First-principles data

[r²SCAN] Ru substituting for Al at the Σ5 (310)[001] symmetric tilt grain boundary in L12 Al3Sc, most stable site, one solute atom per 1.06 nm²: shortest Ru-Al distance from the solute = 2.45 Å, shortest Ru-Sc distance from the solute = 3.21 Å, Voronoi volume of the Ru solute = 15.2 Å³
[TASK] interstitial Hf near the interface of monoclinic HfO2(001) on amorphous SiO2, 1.1 Å into the amorphous SiO2 from interface 2, bonded to 5 O at charge +4, bonded to 6 O at charge -2 (remark: one site in one model; includes a wider rearrangement of the stack; the defect moves or rebonds away from this site; the same calculation in HSE06 missed its lab check): effective correlation energy U (charge +2) = 1.65 eV, effective correlation energy U (charge +1) = -0.74 eV, effective correlation energy U (charge 0) = 2.26 eV, effective correlation energy U (charge -1) = -0.51 eV
[optB88-vdW//rev-vdW-DF2] TiCl₂ on Al-terminated γ-TiAl(110) (remark: the same calculation in rev-vdW-DF2 missed its lab check): formation energy (against Ti(s), HCl(g) and H2(g)) = -3.93 eV
[PBE0-D3(BJ)] the gas-phase reaction Cr(CO)5(NMe3) → Cr(CO)5 + NMe3: Cr-N distance to the leaving ligand in the reactant = 2.273 Å, total Wiberg-Mayer bond order to the leaving ligand = 0.24, relaxed force constant of the bond that breaks = 86 N/m, Bader charge on the leaving ligand in the reactant = 0.12 e, electronic dissociation energy to unrelaxed fragments = 142 kJ/mol
[PBE0-D3(BJ)//ωB97X-D3(BJ)] the gas-phase dissociation FeCpEt(CO) → FeCpEt + CO (remark: not checked against measurements; a ground state's spin is unsure): bond dissociation energy at 0 K = 0.73 eV
[GGA-PBEsol] (111)-oriented SrTiO₃/CaTiO₃ perovskite superlattice, 3 and 1 cation planes in turn, stress-free, space group R3, pseudocubic axes a ≤ b ≤ c, single domain at 0 K and fixed strain (remark: the same calculation in r2SCAN+rVV10 missed its lab check; functionals disagree over twofold along one direction; functionals disagree on how polar it is; the cell is polar, so this may be a frozen ferroelectric's response; omits the quantum motion that keeps real SrTiO3 non-polar): lowest principal static permittivity = 84.6, middle principal static permittivity = 131, highest principal static permittivity = 134
[DLPNO-CCSD(T)/CBS//B3LYP-D4 plus ωB97M-V/SMD solvation with no outer waters] C₃H₄N₂ binding to [Ga(H₂O)₆]³⁺ in water (giving [Ga(C₃H₄N₂)(H₂O)₅]³⁺ + H₂O), ligand, in any protonation state: pyrazole (remark: the same calculation in ωB97M-V/SMD missed its lab check; the method's mean absolute error on like measurements is 9.5 log units): log10 of the binding constant at 25 °C = 3.5
[r2SCAN + a Boltzmann size-effect model] C14 Laves phase Mg₂Cu₃Si, (0001) single crystal, transport along [11-20], fully diffuse surface scattering (p = 0) (remark: not checked against measurements; its bulk resistivity comes from a calculation that missed its lab check): thin-film resistivity at 295 K (5 nm thick) = 22.0 μΩ cm, thin-film resistivity at 295 K (10 nm thick) = 16.8 μΩ cm, thin-film resistivity at 295 K (20 nm thick) = 13.7 μΩ cm
[r²SCAN] one added water molecule (whole or as two hydroxyls) in amorphous Ga2O3, at a site beside a void where it rests at charge 0 as two hydroxyls, with O bonded to Ga at 1.88 Å, Ga at 1.95 Å, and O bonded to Ga at 1.99 Å, Ga at 2.03 Å (remark: a learned potential made the glass; not checked against measurements, and a related check on crystals missed; one site in one model; includes a lasting rearrangement of the glass): energy as two hydroxyls less that as the whole molecule = -0.40 eV
[r2SCAN+rVV10] polar orthorhombic (Pca21) HfO₂ with Si on 6.25% of the cation sites, (111) film, +2% biaxial strain, one Hf₃₀Si₂O₆₄ SQS (remark: the polar phase is strongly distorted): mean Bader charge of Si = 3.30 e, mean Bader charge of Hf = 2.73 e, mean Bader charge of O = -1.38 e
[LAK on r2SCAN geometries] amorphous Ga-Zn mixed oxide with a molar Ga-to-Zn ratio of 5:1, Ga atom (neighbours O at 1.90, 1.92, 1.93, 1.95 and 2.00 Å; nearest metal Ga at 2.89 Å; 2.28 Å from the defect) at an O vacancy (charge +2; the missing O was bonded to 1 Ga and 2 Zn; nearest metals Ga at 2.3 Å, Zn at 2.9 Å, Ga at 2.9 Å, Zn at 2.9 Å and Ga at 3.3 Å) (remark: such values missed their lab check; a learned potential made the glass): quadrupole coupling C_Q of ⁷¹Ga = 24.5 MHz, field-gradient asymmetry η = 0.42
[rev-vdW-DF2 on r2SCAN+rVV10 geometries] hydrogenated amorphous silicon carbonitride (SiCN:H) with 39% H (modelled as Si36N22C28H54), reaction Si-C + HF → Si-F + H-C of one molecule with one Si-C bond, at one 1.91 Å bond picked as typical, with the attacked Si bonded to 1 N and 3 C, and the leaving C to 4 Si at angles of 99°, 102° and 108° to the bond (remark: the same calculation in r2SCAN+rVV10 missed its lab check on reaction energies; the glass is a bond-switching model): reaction energy (from the free gas and the empty glass, negative if favourable) = -0.37 eV
[rev-vdW-DF2] CH₃NC(CH₃)(O)NCH₃ adsorbed on the Ru(0001) surface: net Bader charge on the adsorbate = -1.04 e, work function change on adsorption (one adsorbate per 1.02 nm²) = -1.13 eV, highest harmonic wavenumber of the adsorbate = 3053 cm-1
[r²SCAN] a Ti vacancy in a stack of monoclinic ZrO2(010) between TiN(001) electrodes with 5.5 more O per nm², 4.3 Å inside the electrode from interface 1, at a site bonded to 6 N, 9.2×10¹³ per cm² (remark: one site in one model): shortest distance across the vacancy, N-N = 3.00 Å
[PBE0-D3(BJ)/SMD//B3LYP-D4] Br₂ + In(OH)₂(SbH₂)(H₂O) reaction yielding SbH₂Br + InBr(OH)₂(H₂O) in water, undissociated solutes at 1 mol L⁻¹ in pure water, no explicit solvent molecules (remark: checked against only a few measurements): Gibbs energy of reaction at 25 °C = -229.4 kJ/mol
[ωB97M-V//ωB97X-D3(BJ)] the gas-phase dissociation HfOI⁻ → HfI⁻ + O (remark: not checked against measurements): dissociation energy at 0 K = 8.74 eV
[ωB97M-V/C-PCM//B3LYP-D4] the aqueous cleavage of the Ge-O bond of GeCl3-OGeH3 (a cluster model of GeO2) by acid hydrolysis with H3O⁺, 3 further explicit waters, etchant at 1 mol/L, associative path (remark: this method missed its lab check; the change with temperature is unreliable): log10 of the Eyring rate per bond in s⁻¹ (80 °C, 1 mol/L of etchant) = -0.6, log10 of the Eyring rate per bond in s⁻¹ (160 °C, 1 mol/L of etchant) = 0.0
[harmonic transition-state theory on optB88-vdW//rev-vdW-DF2] bond scission of adsorbed SiH₂I that gives SiH₂* and I* on molybdenum (321) (remark: the same calculation in rev-vdW-DF2 missed its lab check on barriers; the saddle is mainly another motion than the bond's breaking): log10 of the forward rate constant in s⁻¹ (200 °C) = 11.2, log10 of the forward rate constant in s⁻¹ (300 °C) = 11.4, log10 of the forward rate constant in s⁻¹ (400 °C) = 11.6, log10 of the backward rate constant in s⁻¹ (300 °C, per site at unit coverages) = -6.1
[optB88-vdW//rev-vdW-DF2] Rh in Fm-3m, (211)-oriented surface (remark: not checked against measurements): work function = 5.16 eV; vs experimental value: Rh (fcc, Fm-3m): work function 4.8 eV (photoelectric)
[CCSD(T)//ωB97X-D3(BJ)] gaseous GeMeF2, name: difluoro(methyl)germanium (remark: not checked against measurements): vertical ionization energy = 9.45 eV, adiabatic ionization energy = 8.23 eV, vertical electron affinity = 1.88 eV, adiabatic electron affinity = 2.51 eV, anion vertical detachment energy = 3.03 eV
[RPBE on rescaled rev-vdW-DF2 geometries] O_Si in CoSi₂(110) (Co/Si-terminated, site depth 3.8 Å), O displaced from the lattice site after relaxation (remark: the same calculation in rev-vdW-DF2 missed its lab check on pure metals): substitution energy (O taken from gaseous H2O minus H2, Si returned to solid Si) = 3.07 eV
[optB88-vdW//rev-vdW-DF2] reaction Al(Cp)* → Al* + (Cp)* on Al-terminated θ-CuAl2(001) precovered with 10.9 Al per nm², supercell area of 1.46 nm² (remark: the same calculation in rev-vdW-DF2 missed its lab check on clean surfaces' barriers; an adsorbed state may be short-lived): reverse activation barrier from the separately adsorbed products = 0.71 eV
[r2SCAN+rVV10//rev-vdW-DF2] CO₂/t-WSi₂(112) (Si-terminated) (remark: the same calculation in rev-vdW-DF2 missed its lab check): adsorption energy (negative if bound) = -1.12 eV, formation energy (against H2O(g), CH4(g) and H2(g)) = 1.21 eV
[ωB97M-V/SMD//B3LYP-D4] OH⁻ attack on SiH(OSiH₃)₂–OSiH₃ (molecular model of HSQ) in water with cleavage of the Si–O bond, 1 M etchant, 3 more waters treated explicitly, associative channel (remark: this method missed its lab check): Gibbs energy of the reactant complex relative to the separated reactants (25 °C) = 37.8 kJ/mol, Gibbs energy of the first transition state relative to the separated reactants (Si-O forms and H transfer, 25 °C) = 38.7 kJ/mol, Gibbs energy of the intermediate relative to the separated reactants (adduct, 25 °C) = 0.9 kJ/mol, Gibbs energy of the second transition state relative to the separated reactants (Si-O breaks, 25 °C) = 27.1 kJ/mol, Gibbs energy of the product complex relative to the separated reactants (25 °C) = -9.6 kJ/mol